{"compound": "Cu₂MnSn₃S₈", "space_group": "R3̄m", "method": "DFT-r2SCAN", "n(Cu 3d) per atom summed over filled states": 9.7, "band center ε_3d − E_F of occupied Cu states [eV]": -2.15, "n(Mn 3d) per atom summed over filled states": 5.3, "band center ε_3d − E_F of occupied Mn states [eV]": -3.06, "n(Sn 5s) per atom summed over filled states": 1.2, "band center ε_5s − E_F of occupied Sn states [eV]": -8.88}
{"compound": "Ra₃Y₂Cu₂PtO₁₀", "space_group": "C2/m", "method": "r2SCAN+U", "n(Y 4d) per atom summed over filled states": 1.2, "Y 4d-band center vs. VBM (occupied states) [eV]": -2.82, "n(Cu 3d) per atom summed over filled states": 9.3, "Cu 3d-band center vs. VBM (occupied states) [eV]": -3.90, "n(Pt 5d) per atom summed over filled states": 7.7, "Pt 5d-band center vs. VBM (occupied states) [eV]": -3.64}
{"compound": "Sr₃Ag₃Al", "space_group": "C2/m", "method": "DFT-r2SCAN", "n(Ag 4d) per atom summed over filled states": 9.9, "band center ε_4d − E_F of occupied Ag states [eV]": -5.09, "n(Al 3p) per atom summed over filled states": 2.8, "band center ε_3p − E_F of occupied Al states [eV]": -1.98}
{"compound": "Tl₃Mn₂ZrSe₆", "space_group": "C2/m", "method": "r2SCAN+rVV10", "n(Se 4p) per atom summed over filled states": 4.7, "band center ε_4p − E_F of occupied Se states [eV]": -2.81}
{"compound": "Sc₂Ni₆C", "space_group": "P4/mmm", "method": "DFT-r2SCAN", "n(Sc 3d) per atom summed over filled states": 2.0, "band center ε_3d − E_F of occupied Sc states [eV]": -2.98, "n(Ni 3d) per atom summed over filled states": 8.8, "band center ε_3d − E_F of occupied Ni states [eV]": -2.37, "n(C 2p) per atom summed over filled states": 3.6, "band center ε_2p − E_F of occupied C states [eV]": -5.83}
{"compound": "Li₄BiInO₆", "space_group": "C2", "method": "DFT-r2SCAN", "n(Bi 6s) per atom summed over filled states": 1.0, "Bi 6s-band center vs. VBM (occupied states) [eV]": -8.17, "n(Bi 6p) per atom summed over filled states": 1.1, "Bi 6p-band center vs. VBM (occupied states) [eV]": -3.59, "n(In 5s) per atom summed over filled states": 0.6, "In 5s-band center vs. VBM (occupied states) [eV]": -4.41}
{"compound": "La₈Bi₃As₃", "space_group": "C2", "method": "r2SCAN+rVV10", "n(La 5d) per atom summed over filled states": 2.1, "n(La 4f) per atom summed over filled states": 0.2, "band center ε_4f − E_F of occupied La states [eV]": -1.70, "n(Bi 6s) per atom summed over filled states": 1.5, "band center ε_6s − E_F of occupied Bi states [eV]": -10.88, "n(Bi 6p) per atom summed over filled states": 3.6}
{"compound": "CsHgZnF₆", "space_group": "Imma", "method": "DFT-r2SCAN", "n(Cs 5p) per atom summed over filled states": 6.0, "band center ε_5p − E_F of occupied Cs states [eV]": -5.62, "n(Hg 5d) per atom summed over filled states": 9.7, "band center ε_5d − E_F of occupied Hg states [eV]": -4.67, "n(Zn 3d) per atom summed over filled states": 9.8, "band center ε_3d − E_F of occupied Zn states [eV]": -3.81}
{"compound": "Sc₅RhGa₄", "space_group": "P4/mmm", "method": "DFT-r2SCAN", "n(Ga 4p) per atom summed over filled states": 2.4, "band center ε_4p − E_F of occupied Ga states [eV]": -2.69}
{"compound": "KCoMnCl₅", "space_group": "C2/c", "method": "r2SCAN+U+rVV10", "n(Cl 3p) per atom summed over filled states": 5.7, "Cl 3p-band center vs. VBM (occupied states) [eV]": -2.23}
{"compound": "Sc₃S₂", "space_group": "R3̄c", "method": "DFT-r2SCAN", "n(Sc 3d) per atom summed over filled states": 2.0, "band center ε_3d − E_F of occupied Sc states [eV]": -2.29, "n(S 3p) per atom summed over filled states": 4.7, "band center ε_3p − E_F of occupied S states [eV]": -5.39}
{"compound": "Ni₄AuZn₃", "space_group": "Pmma", "method": "DFT-r2SCAN", "n(Ni 3d) per atom summed over filled states": 9.0, "band center ε_3d − E_F of occupied Ni states [eV]": -1.51, "n(Au 5d) per atom summed over filled states": 9.7, "band center ε_5d − E_F of occupied Au states [eV]": -5.20, "n(Zn 3d) per atom summed over filled states": 10, "band center ε_3d − E_F of occupied Zn states [eV]": -7.37}